Calculated properties

A Ga atom (bonded to 4 O; 2.35 Å from the defect) at interstitial H (charge -1; as a hydroxyl; nearest metals Ga at 2.3 Å, Zn at 2.6 Å, In at 2.7 Å, Ga at 2.7 Å and Ga at 3.0 Å) in amorphous InGaZnO_x (In/Ga/Zn molar ratio 3/2/1) was studied in r²SCAN (remark: not checked against measurements; a learned potential made the glass; it may ionize in a larger cell; metals trap two of the electrons, and in HSE06 such forms are almost never as stable as charge +1; without the cell's charged background, about 0.2 eV higher per unit of positive charge; with the core hole its sign may differ), where its initial-state contribution to the Ga 1s binding energy shift from the average over Ga atoms in the defect-free film equals 0.31 eV and its initial-state contribution to the Ga 1s binding energy shift, referenced to the same atom with no defect present equals 0.02 eV.
Within r²SCAN, a Ga atom (bonded to 4 O; 3.73 Å from the defect) at an O vacancy holding one H (charge +1; as H on metal; the missing O was bonded to 1 In and 2 Ga; nearest metals Ga at 1.6 Å, In at 2.5 Å, Ga at 2.8 Å, Ga at 2.8 Å and In at 3.2 Å) in amorphous InGaZnO_x (In/Ga/Zn molar ratio 2/3/1) (remark: not checked against measurements; a learned potential made the glass; includes a lasting rearrangement of the glass; without the cell's charged background, about 0.2 eV higher per unit of positive charge; with the core hole its sign may differ) is found to have an initial-state contribution to the Ga 1s binding energy shift from the average over Ga atoms in the defect-free film of 0.00 eV and an initial-state contribution to the Ga 1s binding energy shift, referenced to the same atom with no defect present of 0.07 eV.
Within r²SCAN, a Ga atom (bonded to 5 O; 3.97 Å from the defect) at interstitial H (charge +1; as a hydroxyl; nearest metals Ga at 2.4 Å, Ga at 2.4 Å, Zn at 2.6 Å, Zn at 2.7 Å and In at 2.8 Å) in amorphous InGaZnO_x (In/Ga/Zn molar ratio 1/2/1) (remark: not checked against measurements; a learned potential made the glass; without the cell's charged background, about 0.2 eV higher per unit of positive charge; with the core hole its sign may differ) is found to have an initial-state contribution to the Ga 1s binding energy shift from the average over Ga atoms in the defect-free film of 0.03 eV and an initial-state contribution to the Ga 1s binding energy shift, referenced to the same atom with no defect present of 0.00 eV.
A Ga atom (bonded to 4 O; 3.76 Å from the defect) at interstitial H (charge +1; as a hydroxyl; nearest metals Ga at 2.3 Å, Ga at 2.4 Å, Ga at 2.6 Å, Ga at 3.3 Å and Ga at 3.3 Å) in gallium zinc oxide (amorphous, 2 Ga per 1 Zn) was studied in r²SCAN (remark: not checked against measurements; a learned potential made the glass; without the cell's charged background, about 0.2 eV higher per unit of positive charge; with the core hole its sign may differ), where its initial-state contribution to the Ga 1s binding energy shift from the average over Ga atoms in the defect-free film equals 0.04 eV and its initial-state contribution to the Ga 1s binding energy shift, referenced to the same atom with no defect present equals 0.02 eV.
Within r²SCAN, a Ga atom (bonded to 4 O; 3.82 Å from the defect) (the higher in shift of 2 such) at interstitial H (charge -1; as a hydroxyl; nearest metals Ga at 2.6 Å, Ga at 2.7 Å, In at 2.7 Å, In at 2.8 Å and In at 3.2 Å) in amorphous InGaZnO_x (In/Ga/Zn molar ratio 3/1/1) (remark: not checked against measurements; a learned potential made the glass; metals trap two of the electrons, and in HSE06 such forms are almost never as stable as charge +1; without the cell's charged background, about 0.2 eV higher per unit of positive charge; with the core hole its sign may differ) is found to have an initial-state contribution to the Ga 1s binding energy shift from the average over Ga atoms in the defect-free film of 0.06 eV and an initial-state contribution to the Ga 1s binding energy shift, referenced to the same atom with no defect present of -0.12 eV.
A Ga atom (bonded to 4 O; 3.31 Å from the defect) at interstitial H (charge +1; as a hydroxyl; nearest metals Zn at 2.5 Å, Zn at 2.6 Å, Ga at 3.3 Å, Zn at 3.4 Å and In at 3.4 Å) in InGaZnO₄ in a low-density amorphous state at 5.24 g/cm³ was studied in r²SCAN (remark: not checked against measurements; a learned potential made the glass; includes a lasting rearrangement of the glass; without the cell's charged background, about 0.2 eV higher per unit of positive charge; with the core hole its sign may differ), where its initial-state contribution to the Ga 1s binding energy shift from the average over Ga atoms in the defect-free film equals 0.11 eV and its initial-state contribution to the Ga 1s binding energy shift, referenced to the same atom with no defect present equals -0.05 eV.
A Ga atom (neighbours O at 1.82, 1.85 and 1.86 Å; H at 1.67 Å; nearest metal Zn at 2.94 Å; 1.67 Å from the defect) at an O vacancy holding one H (charge -1; as H on metal; the missing O was bonded to 1 Ga and 3 Zn; nearest metals Ga at 1.8 Å, Zn at 1.9 Å, Zn at 2.5 Å, Zn at 2.9 Å and Zn at 3.3 Å) in amorphous InGaZnO_x (In/Ga/Zn molar ratio 2/1/3) was studied in r²SCAN (remark: not checked against measurements; a learned potential made the glass; it may ionize in a larger cell; metals trap two of the electrons, and in HSE06 such forms are almost never as stable as charge +1; without the cell's charged background, about 0.2 eV higher per unit of positive charge; with the core hole its sign may differ), where its initial-state contribution to the Ga 1s binding energy shift from the average over Ga atoms in the defect-free film equals 0.32 eV and its initial-state contribution to the Ga 1s binding energy shift, referenced to the same atom with no defect present equals 0.52 eV.
A Ga atom (with a share of the trapped electrons; neighbours O at 1.85, 1.87 and 1.92 Å; nearest metal In at 2.68 Å; 1.71 Å from the defect) at an O vacancy (charge 0; the missing O was bonded to 2 In and 2 Ga; nearest metals In at 1.7 Å, Ga at 1.7 Å, In at 2.1 Å, Ga at 2.9 Å and Ga at 3.6 Å) in indium gallium oxide (amorphous, 2 In per 1 Ga) was studied in r²SCAN (remark: not checked against measurements; a learned potential made the glass; includes a lasting rearrangement of the glass; with the core hole its sign may differ), where its initial-state contribution to the Ga 1s binding energy shift from the average over Ga atoms in the defect-free film equals 0.24 eV and its initial-state contribution to the Ga 1s binding energy shift, referenced to the same atom with no defect present equals 0.28 eV.
A Ga atom (neighbours O at 1.86, 1.91, 1.98 and 2.13 Å; H at 1.66 Å; nearest metal Zn at 3.15 Å; 1.66 Å from the defect) at an O vacancy holding two H (charge 0; as two H on metals; the missing O was bonded to 2 In, 1 Ga and 1 Zn; nearest metals In at 2.0 Å, In at 2.2 Å, Ga at 2.3 Å, Zn at 2.8 Å and Ga at 3.3 Å) in amorphous InGaZnO_x (In/Ga/Zn molar ratio 3/1/2) was studied in r²SCAN (remark: not checked against measurements; a learned potential made the glass; includes a lasting rearrangement of the glass; with the core hole its sign may differ), where its initial-state contribution to the Ga 1s binding energy shift from the average over Ga atoms in the defect-free film equals 0.21 eV and its initial-state contribution to the Ga 1s binding energy shift, referenced to the same atom with no defect present equals 0.51 eV.
A Ga atom (bonded to 5 O; 3.09 Å from the defect) at interstitial H (charge -1; as H on metal; nearest metals In at 1.8 Å, In at 3.0 Å, Ga at 3.1 Å, Ga at 3.2 Å and Ga at 3.2 Å) in amorphous InGaZnO_x (In/Ga/Zn molar ratio 1/4/1) was studied in r²SCAN (remark: not checked against measurements; a learned potential made the glass; usually not the lowest form at this charge; includes a lasting rearrangement of the glass; without the cell's charged background, about 0.2 eV higher per unit of positive charge; with the core hole its sign may differ), where its initial-state contribution to the Ga 1s binding energy shift from the average over Ga atoms in the defect-free film equals 0.06 eV and its initial-state contribution to the Ga 1s binding energy shift, referenced to the same atom with no defect present equals 0.28 eV.
Within r²SCAN, a Ga atom (bonded to 4 O; 2.30 Å from the defect) at interstitial H (charge -1; as a hydroxyl; nearest metals Ga at 2.3 Å, Zn at 2.4 Å, Ga at 2.6 Å, Ga at 2.7 Å and Zn at 2.8 Å) in gallium zinc oxide (amorphous, 1 Ga per 2 Zn) (remark: not checked against measurements; a learned potential made the glass; it may ionize in a larger cell; metals trap two of the electrons, and in HSE06 such forms are almost never as stable as charge +1; without the cell's charged background, about 0.2 eV higher per unit of positive charge; with the core hole its sign may differ) is found to have an initial-state contribution to the Ga 1s binding energy shift from the average over Ga atoms in the defect-free film of 0.36 eV and an initial-state contribution to the Ga 1s binding energy shift, referenced to the same atom with no defect present of -0.15 eV.
Within r²SCAN, a Ga atom (bonded to 5 O; to 4 O without the defect; 2.54 Å from the defect) at interstitial H (charge -1; as a hydroxyl; nearest metals Zn at 2.5 Å, Ga at 2.5 Å, Zn at 2.6 Å, Ga at 2.7 Å and Zn at 2.8 Å) in amorphous In-Ga-Zn oxide (In:Ga:Zn = 1:1:2) (remark: not checked against measurements; a learned potential made the glass; metals trap two of the electrons, and in HSE06 such forms are almost never as stable as charge +1; includes a lasting rearrangement of the glass; without the cell's charged background, about 0.2 eV higher per unit of positive charge; with the core hole its sign may differ) is found to have an initial-state contribution to the Ga 1s binding energy shift from the average over Ga atoms in the defect-free film of -0.18 eV and an initial-state contribution to the Ga 1s binding energy shift, referenced to the same atom with no defect present of -0.20 eV.
Within r²SCAN, a Ga atom (neighbours O at 1.82, 1.83, 1.87 and 1.92 Å; nearest metal Ga at 2.98 Å; 2.06 Å from the defect) at an O vacancy (charge +2; the missing O was bonded to 3 Ga; nearest metals Ga at 2.0 Å, Ga at 2.1 Å, Ga at 2.7 Å, Ga at 2.9 Å and Ga at 3.3 Å) in gallium zinc oxide (amorphous, 5 Ga per 1 Zn) (remark: not checked against measurements; a learned potential made the glass; includes a lasting rearrangement of the glass; without the cell's charged background, about 0.2 eV higher per unit of positive charge; with the core hole its sign may differ) is found to have an initial-state contribution to the Ga 1s binding energy shift from the average over Ga atoms in the defect-free film of 0.60 eV and an initial-state contribution to the Ga 1s binding energy shift, referenced to the same atom with no defect present of 0.34 eV.
Within r²SCAN, a Ga atom (with a share of the trapped electrons; neighbours O at 1.89, 1.93 and 1.96 Å; nearest metal In at 2.77 Å; 1.69 Å from the defect) at an O vacancy with one H 3.2 Å away (charge -1; as H on metal; the missing O was bonded to 3 In and 1 Ga; the metals nearest to the vacant site are Ga at 1.7 Å, In at 1.8 Å, In at 2.5 Å, Ga at 3.6 Å and Ga at 3.7 Å) in indium gallium oxide (amorphous, 1 In per 1 Ga) (remark: not checked against measurements; a learned potential made the glass; metals trap two of the electrons, and in HSE06 such forms are almost never as stable as charge +1; without the cell's charged background, about 0.2 eV higher per unit of positive charge; with the core hole its sign may differ) is found to have an initial-state contribution to the Ga 1s binding energy shift from the average over Ga atoms in the defect-free film of 0.06 eV and an initial-state contribution to the Ga 1s binding energy shift, referenced to the same atom with no defect present of -0.24 eV.
A Ga atom (bonded to 4 O; 3.33 Å from the defect) at interstitial H (charge -1; as a hydroxyl; nearest metals Zn at 2.3 Å, Zn at 2.4 Å, Zn at 2.5 Å, Ga at 2.5 Å and Zn at 2.7 Å) in gallium zinc oxide (amorphous, 1 Ga per 5 Zn) was studied in r²SCAN (remark: not checked against measurements; a learned potential made the glass; metals trap two of the electrons, and in HSE06 such forms are almost never as stable as charge +1; includes a lasting rearrangement of the glass; without the cell's charged background, about 0.2 eV higher per unit of positive charge; with the core hole its sign may differ), where its initial-state contribution to the Ga 1s binding energy shift from the average over Ga atoms in the defect-free film equals 0.10 eV and its initial-state contribution to the Ga 1s binding energy shift, referenced to the same atom with no defect present equals -0.14 eV.
Within r²SCAN, a Ga atom (bonded to 5 O; 2.49 Å from the defect) at interstitial H (charge -1; as a hydroxyl; nearest metals Zn at 2.4 Å, Ga at 2.5 Å, Ga at 2.6 Å, Zn at 2.7 Å and Ga at 3.0 Å) in gallium zinc oxide (amorphous, 1 Ga per 1 Zn) (remark: not checked against measurements; a learned potential made the glass; metals trap two of the electrons; includes a lasting rearrangement of the glass; without the cell's charged background, about 0.2 eV higher per unit of positive charge; with the core hole its sign may differ) is found to have an initial-state contribution to the Ga 1s binding energy shift from the average over Ga atoms in the defect-free film of -0.30 eV and an initial-state contribution to the Ga 1s binding energy shift, referenced to the same atom with no defect present of -0.01 eV.
Within r²SCAN, a Ga atom (bonded to 4 O; 3.00 Å from the defect) at an O vacancy holding one H (charge -1; as H on metal; the missing O was bonded to 3 Ga; nearest metals Ga at 1.7 Å, Ga at 1.9 Å, Ga at 2.1 Å, Ga at 3.1 Å and Ga at 3.3 Å) in am-Ga₂O₃ (remark: not checked against measurements; a learned potential made the glass; metals trap two of the electrons; includes a lasting rearrangement of the glass; without the cell's charged background, about 0.2 eV higher per unit of positive charge; with the core hole its sign may differ) is found to have an initial-state contribution to the Ga 1s binding energy shift from the average over Ga atoms in the defect-free film of 0.20 eV and an initial-state contribution to the Ga 1s binding energy shift, referenced to the same atom with no defect present of -0.01 eV.
A Ga atom (bonded to 4 O; 3.36 Å from the defect) at interstitial H (charge -1; as a hydroxyl; nearest metals Zn at 2.6 Å, Ga at 2.7 Å, In at 2.7 Å, In at 2.7 Å and Zn at 3.1 Å) in amorphous InGaZnO_x (In/Ga/Zn molar ratio 2/1/1) was studied in r²SCAN (remark: not checked against measurements; a learned potential made the glass; it may ionize in a larger cell; metals trap two of the electrons, and in HSE06 such forms are almost never as stable as charge +1; without the cell's charged background, about 0.2 eV higher per unit of positive charge; with the core hole its sign may differ), where its initial-state contribution to the Ga 1s binding energy shift from the average over Ga atoms in the defect-free film equals 0.25 eV and its initial-state contribution to the Ga 1s binding energy shift, referenced to the same atom with no defect present equals 0.02 eV.
A Ga atom (neighbours O at 1.83, 1.85 and 1.85 Å; H at 1.58 Å; nearest metal Zn at 2.95 Å; 1.58 Å from the defect) at interstitial H (charge -1; as H on metal; nearest metals Ga at 1.6 Å, Ga at 2.0 Å, Ga at 2.9 Å, In at 3.0 Å and Zn at 3.3 Å) in amorphous In-Ga-Zn oxide (In:Ga:Zn = 1:3:6) was studied in r²SCAN (remark: not checked against measurements; a learned potential made the glass; usually not the lowest form at this charge; without the cell's charged background, about 0.2 eV higher per unit of positive charge; with the core hole its sign may differ), where its initial-state contribution to the Ga 1s binding energy shift from the average over Ga atoms in the defect-free film equals -0.24 eV and its initial-state contribution to the Ga 1s binding energy shift, referenced to the same atom with no defect present equals 0.03 eV.
A Ga atom (bonded to 4 O; 3.52 Å from the defect) at interstitial H (charge -1; as H on metal; nearest metals Ga at 1.7 Å, In at 1.8 Å, Zn at 3.0 Å, In at 3.0 Å and Zn at 3.1 Å) in amorphous InGaZnO_x (In/Ga/Zn molar ratio 2/1/2) was studied in r²SCAN (remark: not checked against measurements; a learned potential made the glass; usually not the lowest form at this charge; includes a lasting rearrangement of the glass; without the cell's charged background, about 0.2 eV higher per unit of positive charge; with the core hole its sign may differ), where its initial-state contribution to the Ga 1s binding energy shift from the average over Ga atoms in the defect-free film equals 0.27 eV and its initial-state contribution to the Ga 1s binding energy shift, referenced to the same atom with no defect present equals -0.05 eV.
Within r²SCAN, a Ga atom (bonded to 4 O; 3.55 Å from the defect) at an O vacancy holding one H (charge -1; as H on metal; the missing O was bonded to 2 In, 1 Ga and 1 Zn; nearest metals Zn at 2.0 Å, In at 2.2 Å, In at 2.3 Å, Ga at 2.5 Å and Ga at 3.3 Å) in amorphous In-Ga-Zn oxide (In:Ga:Zn = 4:1:1) (remark: not checked against measurements; a learned potential made the glass; it may ionize in a larger cell; metals trap two of the electrons, and in HSE06 such forms are almost never as stable as charge +1; without the cell's charged background, about 0.2 eV higher per unit of positive charge; with the core hole its sign may differ) is found to have an initial-state contribution to the Ga 1s binding energy shift from the average over Ga atoms in the defect-free film of -0.06 eV and an initial-state contribution to the Ga 1s binding energy shift, referenced to the same atom with no defect present of 0.08 eV.
A Ga atom (bonded to 4 O; 3.38 Å from the defect) at an O vacancy (charge +2; the missing O was bonded to 1 In and 2 Ga; nearest metals Ga at 2.4 Å, Ga at 2.6 Å, In at 2.6 Å, In at 3.0 Å and Ga at 3.1 Å) in indium gallium oxide (amorphous, 1 In per 5 Ga) was studied in r²SCAN (remark: not checked against measurements; a learned potential made the glass; includes a lasting rearrangement of the glass; without the cell's charged background, about 0.2 eV higher per unit of positive charge; with the core hole its sign may differ), where its initial-state contribution to the Ga 1s binding energy shift from the average over Ga atoms in the defect-free film equals -0.01 eV and its initial-state contribution to the Ga 1s binding energy shift, referenced to the same atom with no defect present equals -0.10 eV.
A Ga atom (bonded to 5 O; 3.76 Å from the defect) at an O vacancy with one H 3.6 Å away (charge -1; as H on metal; the missing O was bonded to 1 In and 2 Ga; the metals nearest to the vacant site are In at 1.5 Å, Ga at 1.7 Å, In at 2.5 Å, Ga at 3.0 Å and Ga at 3.3 Å) in indium gallium oxide (amorphous, 1 In per 2 Ga) was studied in r²SCAN (remark: not checked against measurements; a learned potential made the glass; metals trap two of the electrons, and in HSE06 such forms are almost never as stable as charge +1; without the cell's charged background, about 0.2 eV higher per unit of positive charge; with the core hole its sign may differ), where its initial-state contribution to the Ga 1s binding energy shift from the average over Ga atoms in the defect-free film equals -0.03 eV and its initial-state contribution to the Ga 1s binding energy shift, referenced to the same atom with no defect present equals -0.29 eV.
A Ga atom (bonded to 4 O; 3.68 Å from the defect) at an O vacancy holding one H (charge -1; as H on metal; the missing O was bonded to 3 In and 1 Ga; nearest metals In at 2.1 Å, In at 2.2 Å, Ga at 2.5 Å, In at 2.7 Å and In at 3.6 Å) in indium gallium oxide (amorphous, 3 In per 1 Ga) was studied in r²SCAN (remark: not checked against measurements; a learned potential made the glass; it may ionize in a larger cell; metals trap two of the electrons, and in HSE06 such forms are almost never as stable as charge +1; without the cell's charged background, about 0.2 eV higher per unit of positive charge; with the core hole its sign may differ), where its initial-state contribution to the Ga 1s binding energy shift from the average over Ga atoms in the defect-free film equals 0.14 eV and its initial-state contribution to the Ga 1s binding energy shift, referenced to the same atom with no defect present equals -0.05 eV.